Calculated properties

crystal & symmetry & system & method & remark & a$_{iso}$(²⁷Al) [MHz] & ²⁷Al anisotropic hyperfine constant b (A∥ = a + 2b) [MHz] \\
\hline
wurtzite aluminium nitride & P6$_3$mc & pair made of O replacing N and Ga replacing Al, charge 0, spin 1/2, about Cs symmetry, nucleus: Al with 4 N at 1.89 to 1.90 Å, 5.34 Å from the atom with the most spin, mean of 2 alike & DFT-HSE06 & this charge is never the stable one; the isotropic part lacks core polarization & 7.30 & 0.40 \\